Compound & Space group & Case & Theory & Transition level above valence band (+3/-1) [eV] & Transition level below conduction band (+3/-1) [eV] \\
\hline
NaI3O8 & P-4 & Va_Na center, on the 1c site with fractional coordinates (0.5, 0.5, 0) & HSE06 & 1.45 & 3.20 \\